Computed values

B3LYP-D4/C-PCM with no outer waters predicts that [Ba(HO2)(H2O)8]⁺(aq) (capped square antiprismatic, singlet, ligand bound by 1 OH, protonated at coordinated O; ligand, in any protonation state: peroxide) has a bond length from Ba to the ligand's OH of 2.907 Å, a shortest bond distance between barium and an aqua ligand of 2.818 Å and a maximum Ba–O(water) bond length of 2.899 Å.